1. Al2CaSe4 (space group I-4, tetragonal): GW (G0W0@r²SCAN) theoretical minimum direct band gap 4.673 eV
2. Sc2MgN (space group R-3m, rhombohedral): vdW-DF average DOS within approximately ±0.2 eV of the Fermi level 0.727 states/eV per atom, average Fermi velocity 2.437 10⁵ m/s
3. AlGa4N4As (space group I-4m2, tetragonal): PBEsol (remark: without LO-TO splitting) top zone-centre optical mode 654 cm-1
4. Ni2ZrSi2 (space group I4/mmm, tetragonal): HSE06 (remark: without LO-TO splitting) top zone-centre optical mode 494 cm-1